Simulation summary

Q: What does r2SCAN+rVV10 give for WF6/Ge(100)-(2×1)-Cl (one Cl bonded to each dimer atom) (coverage 0.78 per nm², intact)?
A: The shortest nonbonded distance from adsorbate W to surface Cl is 3.99 Å and the largest change in W-F bond length on adsorption is 0.010 Å.

Task: estimate the r2SCAN+rVV10 result for WF6 adsorbed on chlorinated m-HfO2(-111) (2.3 nm⁻² terminal Cl, 6.9 nm⁻² bridging Cl) (coverage 0.76 per nm², intact).
Answer: shortest nonbonded distance from adsorbate W to surface Cl 4.03 Å and largest change in W-F bond length on adsorption 0.008 Å